Computed values

ωB97M-V//r²SCAN+rVV10 with a CCSD(T) cluster correction predicts that the etch step (*O)2SiF2 + HF(g) + H2O(g) → (*O)SiF3 + *OH + H2O(g) (HF breaking the Si-O back bond, with H2O as the proton's relay) on amorphous SiO2 with 4.1 OH per nm² (at a site where one Si atom starts bonded to F at 1.58, F at 1.58, O at 1.59, O at 1.61 Å, 1.45 nm² cell) (remark: not checked against measurements; one patch of a glass that a learned potential made; one site of one small amorphous model; the reference surface relaxed to a lower form; the surface is metastable, as it has a lower form) has a pre-reaction coadsorption energy of both molecules, negative when bound of -1.13 eV, a reaction energy from the separated reactants to the separated products of -0.31 eV and a reaction energy from the separated reactants to the adsorbed products, before desorption of -0.98 eV.